{"formula": "freestanding ZrO2 membrane with (210) faces and 5 cation layers, derived from the antipolar orthorhombic Pbca polymorph", "case": "bare slab, Miller indices for a 10.1 × 5.3 × 5.1 Å cell", "xc": "r2SCAN+rVV10", "remark": "this method missed its lab check", "interlayer relaxation between cation layers 1 and 2 relative to the bulk (numbered from the surface with the higher vacuum level) [%]": -9.9, "interlayer relaxation between cation layers 2 and 3 relative to the bulk (numbered from the surface with the higher vacuum level) [%]": 3.4, "interlayer relaxation between cation layers 3 and 4 relative to the bulk (numbered from the surface with the higher vacuum level) [%]": 5.9, "interlayer relaxation between cation layers 4 and 5 relative to the bulk (numbered from the surface with the higher vacuum level) [%]": -15.9}
{"formula": "a free-standing (100) film of 6 cation layers cut from antipolar orthorhombic (Pbca) Hf0.5Zr0.5O2", "case": "indexed on a 10.0 × 5.2 × 5.1 Å cell, Hf and Zr in alternate planes, 2×1 cell, bare", "xc": "r2SCAN+rVV10", "remark": "this method missed its lab check", "deviation of the cation interplanar spacing d_1,2 from its bulk value (planes indexed from the surface, averaged over the two film surfaces) [%]": 5.3, "deviation of the cation interplanar spacing d_2,3 from its bulk value (planes indexed from the surface, averaged over the two film surfaces) [%]": -0.6, "deviation of the cation interplanar spacing d_3,4 from its bulk value (planes indexed from the surface, averaged over the two film surfaces) [%]": 0.7}